We ran G₀W₀@r2SCAN on RbHf2Se6 (space group Immm) and found that its reduction in band dispersion at EF by G₀W₀ corrections to r²SCAN is -12 %, its width of the occupied bands in r²SCAN-based single-shot GW is 6.82 eV and its quasiparticle renormalization factor Z at EF from G₀W₀ on top of r²SCAN is 0.637.

When Zr2Se3 (space group C2/m, #12) is calculated with G₀W₀@r2SCAN, the reduction in band dispersion at EF by G₀W₀ corrections to r²SCAN is 0.00 %, the width of the occupied bands in r²SCAN-based single-shot GW is 6.73 eV and the quasiparticle renormalization factor Z at EF from G₀W₀ on top of r²SCAN is 0.68.

We ran G₀W₀@r2SCAN on Nb4KO5F (space group P4/mmm, #123) and found that its reduction in band dispersion at EF by G₀W₀ corrections to r²SCAN is -2 %, its width of the occupied bands in r²SCAN-based single-shot GW is 8.87 eV and its quasiparticle renormalization factor Z at EF from G₀W₀ on top of r²SCAN is 0.634.

When In3Se2 (space group R-3m, #166) is calculated with G₀W₀@r2SCAN, the reduction in band dispersion at EF by G₀W₀ corrections to r²SCAN is -3 %, the width of the occupied bands in r²SCAN-based single-shot GW is 7.90 eV and the quasiparticle renormalization factor Z at EF from G₀W₀ on top of r²SCAN is 0.735.